* ordered CdS0.2Se0.6Te0.2 (R3m), (11-20) face, 6.5 Å thick film: r2SCAN+SOC (remark: doubtful: it includes the strain energy of another functional's geometry) surface energy σ 0.36 J/m2
* NbNi2Al (P4/mmm), (110) face, 9.8 Å thick film: r2SCAN+rVV10 surface energy σ 2.41 J/m2
* Eu2CN2Cl2 (C2/m), (100) surface, 4.7 Å film: PET-OMat-S (machine-learned potential) surface energy σ 0.48 J/m2
* V2MoO6 (P4_2/mnm), (100) face, 9.3 Å thick film: r2SCAN+rVV10 (remark: doubtful: it includes the strain energy of another functional's geometry) surface energy σ 0.78 J/m2